Calculated properties

* I4/mcm Ta2Ni(101) on Pm-3m LaMg(100), fit 2: r²SCAN+rVV10 work of separation 3.24 J/m², shortest distance across 2.60 Å, contact potential 1.49 eV
* WSi2(001) on a Pb2OClF(010) substrate: r²SCAN+rVV10 (remark: this method failed a lab check: work of separation) work of separation 0.583 J/m²
* Ag2F(10-10) on a Ca4P2O(001) substrate: r²SCAN+rVV10 (remark: this method failed a lab check: work of separation) work of separation 2.21 J/m²
* cubic SrZrO3(100) on a HfSiO4(110) substrate: r²SCAN+rVV10 work of separation 1.54 J/m², shortest distance across 2.08 Å, interface dipole -1.83 eV
* P-3m1 ZrSe2(0001) on R-3 CrGeTe3(0001): r²SCAN+rVV10 work of separation 0.303 J/m², shortest distance across 3.81 Å, interface dipole 0.0773 eV
* TiAl3(001) on an Ir(100) substrate: r²SCAN+rVV10 work of separation 6.96 J/m², shortest distance across 2.62 Å, contact potential -1.37 eV
* GaP(110) on a Bi2OS2(001) substrate, fit 2: r²SCAN+rVV10 work of separation 0.511 J/m², shortest distance across 2.11 Å, interface dipole 0.554 eV
* Ti2AlN(0001) on a BPO4(100) substrate: r²SCAN+rVV10 (remark: this method failed a lab check: work of separation) work of separation 1.62 J/m²